DFT results

crystal & symmetry & case & functional & remark & result \\
\hline
SiH3(NMe2) adsorbed on α-quartz SiO2(0001) with 9.7 geminal silanols per nm² & - & adsorbed without dissociation, 0.70/nm² & r²SCAN+rVV10 & this method missed its lab check & adsorption energy E_ads (negative = exothermic) -0.58 eV \\
gas-phase reaction TiCp(OiPr)3 → TiCp(OiPr)2 + OiPr & - & - & ωB97M-V//PBE0-D3(BJ) & not checked against measurements & bond-breaking enthalpy at 298 K 342.9 kJ/mol; reaction Gibbs free energy at 298 K and 1 bar 285 kJ/mol; reaction Gibbs free energy at 500 K and 1 bar 244 kJ/mol; reaction Gibbs free energy at 700 K and 1 bar 203 kJ/mol \\
pristine surface of amorphous InGaZnO4 & - & C atom (bonded to 3 H and N; C-N 1.47 Å) of intact adsorbed Sn(NMe2)4, adsorbate coverage of 0.86 per nm² & r²SCAN ΔSCF on r²SCAN+rVV10 geometries & its lab check passed, but had no case like this; one small patch, and a learned potential made the glass & EB(C 1s) (adsorbate-free surface E_vac = 0, calibrated to one experimental line) 291.67 eV \\
V6Si5 & Ibam & - & optB88-vdW//rev-vdW-DF2 & - & heat of formation at 298 K from harmonic phonons -0.437 eV atom⁻¹ \\
diamond cubic Si & Fd-3m & interstitial H, in the lowest form on its migration path & DFT-r2SCAN & this method missed its lab check & lowest principal value of the defect elastic dipole, q = +1, Fermi energy at the valence-band maximum (expansion positive) 4.1 eV; second-largest principal value of the elastic dipole tensor Pij at q = +1 with the Fermi level at the valence band edge (positive sign for expansion) 4.1 eV; elastic dipole tensor, max. principal value (q = +1, EF at VBM, > 0 for expansion) 8.6 eV \\
amorphous In-Ga-Zn-O (In:Ga:Zn = 4:2:3) & - & O atom (bonded to 1 Ga and 3 Zn; to 1 Ga and 2 Zn without the defect; 3.17 Å from the defect) at an O vacancy (charge 0; the missing O was bonded to 1 In, 1 Ga and 1 Zn; nearest metals Ga at 1.6 Å, Zn at 1.7 Å, In at 2.3 Å, In at 3.0 Å and Zn at 3.1 Å) & DFT-r2SCAN & such values missed their lab check; a learned potential made the glass; the sign means little, as η is near 1 & ¹⁷O NMR quadrupolar coupling parameter C_Q 3.02 MHz; ηQ 0.98 \\
product complex of the gas-phase oxygen transfer MoO2Cl2 + CO → MoOCl2 + CO2 & - & singlet spin state & PBE0-D3(BJ)//ωB97X-D3(BJ) & not checked against measurements; spin-contaminated & H − H(separated reactants) at 298 K 33.5 kJ/mol \\
Ir(111)-(2×2) with 0.25 ML of O in fcc sites & - & P atom (bonded to 3 H, and to Ir of the surface) of intact adsorbed PH3, adsorbate coverage of 0.98 per nm² & PBEsol ΔSCF on r²SCAN+rVV10 geometries & its lab check passed, but had no case like this; at best metastable, as a reacted form is lower & BE(P 2p3/2) relative to the Fermi edge with single-line experimental calibration 130.62 eV \\
clean TiN(100) surface & - & MoOCl4 adsorbed on a full inhibitor layer of butanal (bound by butanal → C4H7O* + ½ H2; 5.6 per nm²), less one molecule per cell,, supercell area 1.78 nm², p_gas = 10 Pa & transition-state theory on r²SCAN+rVV10 & not checked against measurements; its electronic state is in doubt; the adsorbed precursor is ionized, so this holds only at about one per cell; with estimated vibrations & log10 of the fractional coverage of physisorbed or chemisorbed intact molecules in equilibrium with the gas at 400 °C, not counting reactions -0.3 \\
gas-phase dissociation SiPhF3⁺ → SiPhF2⁺ + F & - & - & ωB97M-V//ωB97X-D3(BJ) & not checked against measurements & reaction energy for dissociation at 0 K 4.55 eV \\
substitutional Si at a site 3.9 Å below the Pd(100) surface & - & - & rev-vdW-DF2 & this method missed its lab check on pure metals & substitution energy of Si for Pd relative to bulk Si and bulk Pd -1.99 eV \\
H-covered Ge(001)-2×1 & - & reaction PH3(g) + H* → PH2* + H2(g) (exchange with a surface group; the two bonds swap partners) at a surface Sn atom next to Ge, 2.56 nm² cell & HSE06-D3(BJ)//r²SCAN+rVV10 & not checked against measurements & activation barrier relative to the adsorbed state 1.76 eV; ETS − E(separated reactants) 1.50 eV; reverse activation energy from the adsorbed products 2.06 eV; overall reaction barrier, maximum energy rise from any state to a subsequent state, including product desorption 1.76 eV \\
a-HfSiO4 & - & one Ar atom, at one cell's limiting aperture, a ring window of 3 Hf, 4 Si and 7 O atoms, centered 1.96 Å from the closest atom of the undeformed glass, nearest contact Ar–O 2.47 Å & rev-vdW-DF2 on r²SCAN+rVV10 geometries & not checked against measurements; a learned potential made the glass; bonds of the glass change & permeation barrier (highest point on the lowest-barrier path through the glass, relative to the free gas) 2.17 eV; percolation barrier for diffusion through the glass, measured from the deepest site 2.04 eV \\
reaction Si2HCl5(g) → Si(SiCl3)Cl2(g) + H(g) & - & parent molecule: pentachlorodisilane & r²SCAN-D4//ωB97X-D3(BJ) & not checked against measurements & bond dissociation energy at 0 K 3.53 eV \\
wurtzite AlN with Ca on 25% of the cation sites and Zr on 25% of the cation sites & - & stress-free, one quasi-random Al24Ca12Zr12N48 cell & DFT (LDA) & - & c-axis longitudinal speed of sound under open-circuit conditions 7.01 km/s \\
wurtzite GaN with B on 16.7% of the cation sites & - & (0001) film at -1% biaxial strain, one quasi-random Ga40B8N48 cell & DFT (LDA) & not checked against measurements; functionals disagree widely & electromechanical coupling coefficient k_t² 0.3 % \\